Computed values

Compound; Symmetry; System; Functional; Remark; Result
sinoite (Si2N2O); -; (O(N) + F(O)) complex; r2SCAN; -; lowest obtained energy ΔE_min at 3.89 Å defect spacing and charge +2, measured from the closest-pair configuration -0.04 eV
gamma-MnP4(010) surface; -; 2 P termination above P, from the bulk band edges; r2SCAN; -; ionization potential (IP) 5.09 eV
α-GaGeTe; -; Ga and Ge on each other's sites, charge: 0; r2SCAN+rVV10; -; formation energy of a pair of neighbouring anti-site defects 0.73 eV
Bi2La6Sb3Se(11-2) surface; No. 12; Bi2La6Sb3Se termination above Bi2La6Sb3Se; r2SCAN+rVV10; -; half the trace of the surface stress tensor (tensile positive) 0.9 N/m
Na2CuV2O4F6·2H2O(001) surface; No. 14; H termination above H and O; r2SCAN; -; surface formation energy 0.27 J/m2
ScCa2SbO6; No. 14; F(O) defect, atomic position 4e: 0.16, 0.03, 0.26; r2SCAN with HSE06 band edges; -; PL band width W(300 K) for hole capture by the -1 state 0.75 eV
UK2O4; No. 139; Sr(K) defect, under the most favorable growth conditions for the defect; r2SCAN with HSE06 band edges; -; defect formation energy E^f for a mid-gap Fermi level -0.47 eV
Zr6Ru7Al16; Fm-3m; (100) surface, ending in 4 Al over Zr; r2SCAN; -; WF 4.13 eV
ordered Mg0.25Hg0.75Se(110) surface; No. 215; MgHgSe2 termination above Hg2Se2, from the bulk band edges; r2SCAN+rVV10; -; EA 5.42 eV
Sc3YO6; No. 11; Zr(Sc) defect, atomic position 2e: 0.68, 0.25, 0.01; DD-RSH-CAM; -; "(1+/0) donor level above the valence band 5.39 eV; (1+/0) donor level below the conduction band 0.04 eV"
Ta2Ca4O9(10-2) surface; No. 14; CaO termination above Ca2O, from the bulk band edges; HSE06; -; ionization potential (IP) 5.97 eV
ordered AgInTe0.5Se1.5; No. 5; F(Se) defect, growth environment most conducive to this defect, lattice site 4c (0.25, 0.27, 0.74); r2SCAN+rVV10 with HSE06 band edges; -; defect formation energy E^f for a mid-gap Fermi level 1.12 eV
PbSnTe2; R3m; neutral Sn vacancy, Sn-rich; r2SCAN+rVV10; -; "energy of formation with atoms fixed at their unrelaxed positions 0.93 eV; total moment difference (final − initial) 0.0 Bohr magnetons"
α-SnO; -; dilute S solute; r2SCAN+rVV10; it replaces O; "ΔH_sol at saturation 1.66 eV; solute relaxation volume 12.6 Å³ per solute atom; vacancy–solute binding energy at the most strongly binding neighbor site 1.22 eV"
HgS0.514Te0.486; No. 216; random alloy; r2SCAN+rVV10; -; "heat of mixing 19.6 meV/atom; interaction parameter Ω 0.157 eV per shared site; density ρ 7.82 g cm⁻³; volume expansion relative to Vegard's rule -0.6 %"
CuLaTeS; No. 14; F(S) defect, under the most favorable growth conditions for the defect; r2SCAN with HSE06 band edges; -; "defect formation energy of the +1 charge state for EF at the valence band edge 0.93 eV; defect formation energy of the 0 charge state for EF at the valence band edge 1.98 eV"
Ga1.75V0.25O3; No. 167; random alloy; r2SCAN+U; -; heat of formation -2.19 eV/atom
PtNi2S6; No. 12; -; HSE06; -; theoretical single-layer band gap 1.40 eV
Ti0.75Fe0.25Pt3; No. 221; random alloy; r2SCAN; -; "heat of mixing -16.9 meV/atom; interaction parameter Ω -0.360 eV per shared site; density ρ 17.63 g cm⁻³; volume expansion relative to Vegard's rule 0.0 %"
PdSe2O5(100) surface; No. 15; Se termination above 2 O, from the bulk band edges; HSE06; -; ionization potential (IP) 6.45 eV
C10H8CoN14; No. 15; -; HSE06; -; theoretical single-layer band gap 3.35 eV
ordered Hf0.5Zr0.5O2; No. 7; (W(Hf) + Sr(Hf)) complex, ordered arrangement of the alloy atoms; PBE0; "some electrons of Sr_Hf–W_Hf(-5) may be the host's own; Sr_Hf–W_Hf(-5) may not be converged"; metastable (4-/5-) transition level above the valence band 5.54 eV
alpha-Al2O3; -; (Zr(Al) + F(O)) complex; HSE06; "some electrons of F_O–Zr_Al(-3) may be the host's own; shallow levels aren't counted"; min. stable charge state -3 e
NbLaNaKO5; No. 129; H(i) defect; HSE06; -; "(1+/1-) transition level above the valence band 3.46 eV; (1+/1-) transition level below the conduction band 1.61 eV"
rock-salt AlN; -; Mg(Al) defect, under the most favorable growth conditions for the defect; r2SCAN with HSE06 band edges; -; "defect formation energy of the 0 charge state for EF at the valence band edge 1.89 eV; defect formation energy of the -1 charge state for EF at the valence band edge 1.95 eV"
tulameenite (CuPt2Fe); -; (100) facet, PtCu termination above FePt and, on the other side, FePt termination above PtCu; r2SCAN; -; "mean E_surf 2.15 J/m2; mean tensile surface stress τ (in-plane average) 2.5 N/m"
ordered CuInTe1.5S0.5; No. 5; V(Te) defect, 2a site at x = 0, y = 0.76, z = 0, growth conditions giving the lowest defect formation energy; r2SCAN+rVV10 with HSE06 band edges; -; defect formation energy E^f for a mid-gap Fermi level 1.44 eV
Zn2CaP2(10-12) surface; No. 164; a half-occupied layer of Ca termination above Zn, from the bulk band edges; HSE06; -; EA 2.08 eV
FeVP(210) surface; No. 62; P termination above V; r2SCAN; -; Δz of surface P (positive away from the slab center) 0.10 Å
Co21Sc2B6; No. 225; dilute Si solute; r2SCAN; "it replaces Sc; with a chemical potential of -1.66 eV for the replaced atom"; solution energy referenced to the solute's elemental chemical potential -1.11 eV
Al3Co2Fe(103) surface; No. 123; Al3Co2Fe termination above Al3Co2Fe; r2SCAN; -; "Δz of surface Al (positive away from the slab center) 0.09 Å; Δz of surface Co (positive away from the slab center) -0.02 Å; Δz of surface Fe (positive away from the slab center) -0.07 Å"
PdSi3P4(102) surface; No. 121; PdSi3P4 termination above PdSi3P4, from the bulk band edges; r2SCAN; -; EA 4.94 eV